With LAK on r2SCAN geometries, we obtain for an O atom (bonded to 2 In, 1 Ga and 1 Zn; 3.86 Å from the defect) at interstitial H (charge +1; as a hydroxyl; nearest metals Ga at 2.3 Å, In at 2.6 Å, Ga at 2.6 Å, Zn at 2.7 Å and Ga at 2.9 Å) in amorphous InGaZnO4 (remark: such values missed their lab check; a learned potential made the glass) a ¹⁷O NMR quadrupolar coupling parameter C_Q of -2.35 MHz.